Calculated properties

Q: What does r²SCAN give for chromium at the gallium position (CrGa) in zinc-blende GaP (charge state -1, 4 unpaired electrons) (remark: rough, as its electronic state depends on the k-points)?
A: The shortest Cr–P interatomic distance is 2.37 angstrom, the spring constant for stretching between chromium and the closest phosphorus atom is 6.8 eV/Å², the distance from Cr to each of its 2nd to 4th closest P neighbours is 2.38 angstrom and the bond-stretching force constant between chromium and each of its 2nd to 4th closest phosphorus atoms is 6.3 eV/Å².